With DFT (r2SCAN), we obtain for monoclinic Au5In2 (C2/c, monoclinic) a states at the Fermi level per eV per atom of its element (Au 5d) of 0.077, a states at the Fermi level per eV per atom of its element (In 5s) of 0.14 and a states at the Fermi level per eV per atom of its element (In 5p) of 0.34.